Simulation summary

CuV4S8 in F-43m; GGA-PBEsol; computed bandgap 0.00 eV
alpha-quartz-type GaAsO4 in P3121; r²SCAN+rVV10; computed bandgap 4.10 eV
BaPo in F-43m; HSEsol; computed bandgap 2.65 eV
KLi(ClO4)2 in P-3, No. 147; HSE; computed bandgap 8.08 eV
RbPbLu4Te4 in R-3m; r²SCAN; computed bandgap 0.00 eV
CoMoN2 in P6_3/mmc, No. 194; r²SCAN; computed bandgap 0.05 eV
disodium dithionate (Na2S2O6) in P321, No. 150; r²SCAN; computed bandgap 6.03 eV
ErAlN2 in R-3m, No. 166; r²SCAN (remark: 4f levels left out); computed bandgap 1.12 eV
Pb3CdO4Br2 in I-4m2, No. 119; G0W0 with spin-orbit coupling; computed bandgap 1.34 eV
Hf2TaO6Br in Cmcm, No. 63; HSE; computed bandgap 2.59 eV
Y3C6S2 in P-3m1, No. 164; r²SCAN; computed bandgap 0.00 eV
PbSiF6 in R-3m; HSE; computed bandgap 7.69 eV
Ac2Ni2O5 in Pbam, No. 55; r²SCAN+U; computed bandgap 2.04 eV
HfCuAl in Imma; r²SCAN; computed bandgap 0.00 eV
RbBaAsO4 in C2/m, No. 12; HSE; computed bandgap 5.80 eV
Ca2Al2Se5 in P2_1, No. 4; HSE; computed bandgap 3.36 eV
NbRhSb in P6_3mc, No. 186; GGA-PBE; computed bandgap 0.00 eV
BaMgI4 in P2_1/c, No. 14; HSEsol; computed bandgap 4.53 eV
Na2CdPb in P6_3/mmc, No. 194; HSE; computed bandgap 0.00 eV
SiB5C in C2/m, No. 12; GGA-PBE; computed bandgap 1.44 eV
MoO(P2O7) in P1; r²SCAN+U; computed bandgap 2.13 eV
Ti2SnS5 in P2_1/m, No. 11, start: r²SCAN; GW (G0W0 from r²SCAN); computed bandgap 1.08 eV
tristrontium dibismuthide (Sr3Bi2) in P-3m1, No. 164; r²SCAN+rVV10; computed bandgap 0.63 eV
RbMn2S2 in I4/mmm, No. 139; GGA-PBE; computed bandgap 0.08 eV